Calculated properties

tetragonal Bi2SrBa2 [P4/mbm, #127]
functional: r2SCAN+rVV10
E_f: -1.07 eV atom⁻¹

triclinic NpCrCsS4 [P-1, #2]
functional: r2SCAN+rVV10
E above hull: 78 meV atom⁻¹
cohesive energy: 4.56 eV atom⁻¹
ρ_calc: 4.79 g/cc
E_form (SOC): -1.436 eV atom⁻¹

orthorhombic PtNi4Fe3 [Pmma, #51]
functional: DFT-r2SCAN
N(E_F): 0.52 per eV per atom

cubic LuAgRb2I6 [Fm-3m, #225]
functional: r2SCAN+rVV10
closest Lu–I contact distance: 2.94 angstrom
closest Ag–I contact distance: 2.97 angstrom
closest Rb–I contact distance: 4.18 angstrom

FrCmPo2 [R-3m]
functional: r2SCAN+rVV10
VB1–VB2 splitting in the spin channel of the VBM: 0.01 eV

Sr3ZnAl4O10 [Pca21]
functional: DFT-r2SCAN
number of electrons in occupied 3d states per Zn atom: 9.9
occupied Zn 3d band center relative to the valence band maximum: -3.94 eV
number of electrons in occupied 3p states per Al atom: 0.7
occupied Al 3p band center relative to the valence band maximum: -2.97 eV
number of electrons in occupied 2p states per O atom: 5.3
occupied O 2p band center relative to the valence band maximum: -1.89 eV

rhombohedral GaBiNa2Br6 [R3, #146]
functional: r2SCAN+rVV10
ab-plane effective electron mass: 1.1 m_0
conduction-band effective mass along c: 0.90 m_0

Sn2OClF [Cmme]
functional: r2SCAN shifted to the HSE06 gap
n (E ∥ a, λ = 589 nm): 2.37
refractive index n_b at 589 nm: 2.42
refractive index along the c axis at 589 nm: 2.34

monoclinic GeRuTe [P21/c, #14]
functional: DFT-r2SCAN
number of electrons in occupied 4s states per Ge atom: 1.5
occupied Ge 4s band center relative to the valence band maximum: -7.92 eV
number of electrons in occupied 4p states per Ge atom: 2.6
occupied Ge 4p band center relative to the valence band maximum: -2.86 eV
number of electrons in occupied 4d states per Ru atom: 7.5
occupied Ru 4d band center relative to the valence band maximum: -2.12 eV

La3GaO [P4/mmm]
functional: DFT-r2SCAN
EFG V_zz (Ga): -0.90 ×10²¹ V/m²
quadrupole asymmetry parameter for gallium: 0.00
magnitude of C_Q(Ga): 3.73 MHz
highest NQR transition frequency for Ga: 1.86 MHz
EFG V_zz (O): -2.11 ×10²¹ V/m²
quadrupole asymmetry parameter for oxygen: 0.00

V7Pt [I4/mmm]
functional: DFT-r2SCAN
bulk modulus K: 218 GPa

cubic InAg4Sc [F-43m, #216]
functional: DFT-r2SCAN
colour parameter L*: 86
a* value: 0.00
b* value: 1
C*_ab: 1

tetragonal MnMg6CuO8 [P4/mmm, #123]
functional: r2SCAN+U
calculated VBM–CBM gap: 0.00 eV

orthorhombic Al2Ga2Mg3 [Immm, #71]
functional: DFT-r2SCAN
absorptive part of the interband relative permittivity at 0.5 eV: 119
absorptive part of the interband relative permittivity at 0.75 eV: 55
absorptive part of the interband relative permittivity at 1 eV: 46
absorptive part of the interband relative permittivity at 1.25 eV: 41
absorptive part of the interband relative permittivity at 1.5 eV: 39
absorptive part of the interband relative permittivity at 2 eV: 26

rhombohedral Pt9CaSr2 [R-3m, #166]
functional: DFT-r2SCAN
absorptive part of the interband relative permittivity at 3 eV: 10
absorptive part of the interband relative permittivity at 5 eV: 5.3

monoclinic TaInOI4 [C2, #5]
functional: r2SCAN+rVV10
number of electrons in occupied 5s states per In atom: 1.9
occupied In 5s band center relative to the valence band maximum: -3.25 eV
number of electrons in occupied 5p states per In atom: 0.8
occupied In 5p band center relative to the valence band maximum: -3.16 eV
number of electrons in occupied 5d states per Ta atom: 2.9
occupied Ta 5d band center relative to the valence band maximum: -4.07 eV

rhombohedral Ag2BaNa2Sb2 [R-3m, #166]
functional: r2SCAN+rVV10
volume: 27.4 Å³ per atom

K2AgTaTe4 [Fddd]
functional: r2SCAN+rVV10
calculated minimum direct band gap: 1.58 eV
calculated E_g^SOC: 1.54 eV

cubic PtSc3N [Pm-3m, #221]
functional: DFT-r2SCAN
closest Sc–N contact distance: 2.17 angstrom
closest Sc–Pt contact distance: 3.07 angstrom

C13H23N3O3 [P1]
functional: r2SCAN+rVV10
B/G ratio: 2.61
v_l: 3.87 km s⁻¹
v_t: 1.95 km s⁻¹
average speed of sound: 2.19 km s⁻¹
Debye temperature (Θ_D): 323 K
theoretical minimum κ_L: 1.1 W/(m·K)

AgPt2Te3 [P-3m1]
functional: DFT-r2SCAN
worst-axis resistivity scaling figure of merit ρ_0 × λ: 146 ×10⁻¹⁶ Ω m²

Ca2MnIr2 [C2/c]
functional: DFT-r2SCAN
magnetization M: 0.06 μ_B/atom

tetragonal GaPd6Nb [P4/mmm, #123]
functional: DFT-r2SCAN
closest Nb–Pd contact distance: 2.75 angstrom
Pd–Pd nearest-neighbor distance: 2.75 angstrom
closest Pd–Ga contact distance: 2.77 angstrom

hexagonal GaNbTiC [P63mc, #186]
functional: DFT-r2SCAN
C11: 328 GPa
C12: 100 GPa
C13: 104 GPa
C33: 288 GPa
C44: 129 GPa

tetragonal Cu6Eu2P5 [I4/mmm, #139]
functional: DFT-r2SCAN
absorption cross section per unit volume of a small sphere in water from 400 to 700 nm: 12 μm²/μm³
absorption cross section per unit volume of a small sphere in water from 700 to 1350 nm: 8.3 μm²/μm³

hexagonal In3Pt2PdY3 [P-62m, #189]
functional: DFT-r2SCAN
unscreened Drude plasma energy: 4.03 eV
lowest bare plasma energy over all polarisations: 3.13 eV
opaque-surface solar absorptance α_sol: 46 %
daylight transmittance of a 10 nm film: 24 %
avg. Im ε_inter for λ from 800 to 2500 nm: 23

hexagonal In3IrSr3Ge2 [P-62m, #189]
functional: DFT-r2SCAN
number of electrons in occupied 5d states per Ir atom: 8.3
occupied Ir 5d band center relative to the Fermi level: -1.83 eV
number of electrons in occupied 5s states per In atom: 1.2
occupied In 5s band center relative to the Fermi level: -5.56 eV
number of electrons in occupied 5p states per In atom: 2.2
occupied In 5p band center relative to the Fermi level: -2.76 eV

orthorhombic Ce3LaN4 [Cmmm, #65]
functional: DFT-r2SCAN
magnetization M: 0.24 μ_B/atom

PbTcO3 [Fd-3m]
functional: DFT-r2SCAN
EFG V_zz (O): 3.99 ×10²¹ V/m²
quadrupole asymmetry parameter for oxygen: 0.36
magnitude of C_Q(O): 2.47 MHz
highest NQR transition frequency for O: 0.722 MHz

tetragonal MgCa12Sr3 [P4/mmm, #123]
functional: DFT-r2SCAN
bulk modulus K: 17 GPa

sillenite-type Bi12GeO20
functional: r2SCAN shifted to the HSE06 gap
photon energy at which the direct absorption coefficient reaches 10 μm⁻¹: 4.15 eV
α_dir(589 nm): 0.00 per μm
ideal solar cell efficiency for a 0.5 μm thick absorber with direct absorption only: 0.0 %

tetragonal Pu4NpO10 [I4/m, #87]
functional: DFT-r2SCAN
magnitude of the spin contribution to the neptunium magnetic moment in the presence of SOC: 2.50 μ_B
magnitude of the spin contribution to the plutonium magnetic moment in the presence of SOC: 3.51 μ_B
total spin moment (SOC included): 18.28 μB per formula unit